First-principles data

Mg₂HgZn₂Se₅ [R3m], (112̄0) slab, t_film = 6.2 Å | HSE03 | theoretical minimum direct band gap: 2.437 eV
Cs2LuAgBr6 [Fm-3m] | DD-RSH-CAM | theoretical largest energy gap near the Fermi level: 5.651 eV | theoretical energy separation between the highest filled and lowest empty states: 5.651 eV
Cs₂RuF₂I₃Br [Fmm2] | DFT (r2SCAN) (remark: doubtful) | hole effective mass mh* harmonically averaged over directions: 2.779 m_e
W4STe7 [Cm], Bi substituting for Te (site 2 of 7), 1 in 14 | MACE-MPA-0 (machine-learned potential) (remark: doubtful: it includes the strain energy of another functional's geometry) | ΔE_sub: 1.32 eV
Co₂AlSi₂ [P3̄m1], Cu_Al, 1 of 6 replaced | DFT-PBEsol | ΔE_sub: 1.29 eV
Pb₂CGe [R3m] | DFT (LDA) (remark: doubtful: it includes the strain energy of another functional's geometry) | E_f: 1.04 eV atom⁻¹
Ba₂CdB₂O₆ [C2/m], (100) slab, t_film = 8.5 Å | DFT-PBEsol | surface energy σ: 0.72 J/m^2
Hf₃Zr₄N₇ [C2/m] | DFT (r2SCAN) | lattice parameter a: 5.585 Å | b: 3.224 Å | length of lattice vector c: 18.54 Å
NbTi₂Si₂C₅ [P3m1], Ge_Si (site 1 of 2), 1 of 8 replaced | DFT (r2SCAN) | lattice parameter a: 3.247 Å | length of lattice vector c: 13.50 Å | average distance from the impurity site to the 4 nearest atoms: 2.007 Å | relative change in mean atomic volume: 0.771 %
Hf3Nb2Mo3C4 [P3m1] | DFT-PBEsol | N(E) within ~0.4 eV of EF: 0.697 states/eV per atom
MgScGa [P6₃/mmc], (101̄0) slab, t_film = 4.1 Å | hybrid DFT (HSE06) | WF: 3.42 eV
Y2Cu2Ga [Cmmm], (100) surface, 8.1 Å film | DFT (r2SCAN) | WF: 3.46 eV
FeGa₃ [P4₂/mnm], Li_Fe, 1 of 8 replaced | DFT (r2SCAN) (remark: doubtful) | theoretical energy separation between the highest filled and lowest empty states: 0.104 eV
HfTiN₂Se [C2/m] | DFT-PBEsol | N(E) within ~0.4 eV of EF: 0.110 states/eV per atom | E_mix (ref. Ti₂N₂Se and Hf₂N₂Se, both P3̄m1): 22.42 meV per atom
Mo₃RuCo₂Si₃ [P3m1], (112̄0) slab, t_film = 3.9 Å | hybrid DFT (HSE06) | N(E) within ~0.2 eV of EF: 0.483 states/eV per atom
Ag₄Cu₂AsPSe₈ [C2] | DFT (r2SCAN) (remark: doubtful: the gap is so narrow that the bands may be crossed or inverted) | theoretical band gap: 0.12 eV
Cd₂Hg₂ZnSe₅ [I4̄m2] | DFT-PBEsol | Hill-averaged shear modulus GH: 16.55 GPa | Hill Young's modulus EH: 45.04 GPa | c11: 80.27 GPa | c12: 33.01 GPa | c13: 47.93 GPa
CaTiO₃ [Imma], V_O⁰ (4-fold site), 40-atom simulation cell, with respect to the elemental phases | SevenNet-0+D3(BJ) (machine-learned potential) | formation enthalpy: 5.53 eV
LaRhNiSnAs [P4/nmm], (100) slab, t_film = 4.3 Å | r²SCAN+rVV10 | WF: 4.00 eV
Co₃CuAl₂ [P4mm], (110) slab, t_film = 7.9 Å | HISS | WF: 4.59 eV
Mg₅NiO₆ [C2/m], Hᵢ⁰, calculated in a cell of 36 atoms | TM | total spin moment ms of the cell: 5 Bohr magnetons | largest local spin magnetic moment μ_spin: 1.598 Bohr magnetons
WReSn [I4/mmm] | DFT (r2SCAN) | atomic volume: 18.2 Å^3/atom
Sr₄NiS₆ [R3̄c] | hybrid DFT (HSE06) | theoretical band gap: 1.11 eV
clinopyroxene NaFeGe₂O₆ | DFT-PBEsol (remark: not the ground state) | largest local spin magnetic moment μ_spin: 3.868 Bohr magnetons [experiment: ordered moment 2.55 μB (monoclinic pyroxene, for Fe, 1.6 K, incommensurate helical model, not yet saturated, neutron powder diffraction)]
Ti₂GaN MAX phase, Zr_Ti, 1 of 16 replaced | DFT (r2SCAN) | N(E) within ~0.4 eV of EF: 0.418 states/eV per atom
BaSrAl4O8 [P-31m], neutral O vacancy (4-fold site), 42-atom cell | rev-vdW-DF2 | theoretical largest energy gap near the Fermi level: 3.058 eV | theoretical energy separation between the highest filled and lowest empty states: 3.058 eV
Au₂Sb [P6₃/mmc], (0001) slab, t_film = 4.3 Å | DFT-PBEsol | WF: 4.79 eV
PbSn₂Te₃ [Immm] | HISS+SOC | theoretical band gap: 0.00 eV
Cs₂GeAs₂ [Ibam], V_Ge⁰, 30-atom simulation cell, with respect to the elemental phases | r²SCAN+rVV10 (remark: doubtful: it includes the strain energy of another functional's geometry) | formation enthalpy: 3.56 eV
AgCdInSe₃ [Cm], (010) slab, t_film = 10.7 Å | HSE12s | conduction band minimum below the vacuum level: 4.29 eV
TiNi2Al5 [I4/mmm], (100) surface, 3.9 Å film | hybrid DFT (HSE06) | theoretical band gap: 0.00 eV
Ir₃Sn₄ [R3̄m], (101̄1) slab, t_film = 3.6 Å | HISS | N(E) within ~0.2 eV of EF: 0.529 states/eV per atom